Bi4Pt2Rh (C2/m) was studied in r2SCAN, where its CIELAB lightness equals 82, its CIELAB a* equals 1, its b* equals 3 and its CIELAB chroma C* equals 3. Within HSE06, RuSeSn (P2_1/c) is found to have a calculated band-gap energy of 0.00 eV. The 193Ir Mössbauer spectrum of LaRhIrGe2 (P4/nmm) was studied in r2SCAN, where its Ir Mössbauer isomer shift with respect to iridium metal equals 0.72 mm/s. Within r2SCAN, Pd2PtSc4Zn (R-3m) is found to have a B0 of 116 GPa. The 119Sn Mössbauer effect in LaPd3Sn2 (C2/m) was studied in r2SCAN, where its site-averaged isomer shift δIS (CaSnO3 or SnO2 reference) equals 1.75 mm/s. Within r2SCAN+rVV10, Sb2Te5 (C2/m) is found to have a second-order elastic constant C46 of -5.3 GPa. Br2Cl6CrLi5 (Cmmm) was studied in r2SCAN+U, where its Cr–Cl nearest-neighbor distance equals 2.38 Å, its Li–Cl nearest-neighbor distance equals 2.49 Å and its Cr–Br nearest-neighbor distance equals 2.51 Å. BiIO2Sr (Cmcm) was studied in r2SCAN, where its electric field gradient (EFG) Vzz at strontium nuclei equals 4.81 ×10²¹ V/m², its asymmetry parameter of the electric field gradient at Sr equals 0.42, its Sr quadrupolar coupling magnitude equals 35.5 MHz, its highest-frequency Sr NQR line equals 5.82 MHz, its electric field gradient (EFG) Vzz at bismuth nuclei equals -30.5 ×10²¹ V/m² and its asymmetry parameter of the electric field gradient at Bi equals 0.40. Within r2SCAN, InLa2Ni4P3 (P-4m2) is found to have an electric field gradient (EFG) Vzz at lanthanum nuclei of -7.55 ×10²¹ V/m², an asymmetry parameter of the electric field gradient at La of 0.82, a La quadrupolar coupling magnitude of 37.6 MHz, a highest-frequency La NQR line of 7.47 MHz, an electric field gradient (EFG) Vzz at indium nuclei of -18.7 ×10²¹ V/m² and an asymmetry parameter of the electric field gradient at In of 0.00. Within r2SCAN, Ca2Cu2Sn3 (Cmcm) is found to have a spectral reflectance R(λ) at 450 nm of 51 %, a spectral reflectance R(λ) at 550 nm of 52 %, a spectral reflectance R(λ) at 633 nm of 49 % and a spectral reflectance R(λ) at 650 nm of 48 %. Al8Fe3Mg9O48Si12 (P1) was studied in r2SCAN+U, where its valence band edge splitting ΔEv between spin channels equals 0.02 eV and its spin splitting between the conduction band edges equals 0.04 eV. Within r2SCAN+rVV10, vacancy-ordered double perovskite Br6PtRb2 (Fm-3m) is found to have a Pt–Br nearest-neighbor distance of 2.48 Å and a Rb–Br nearest-neighbor distance of 3.66 Å.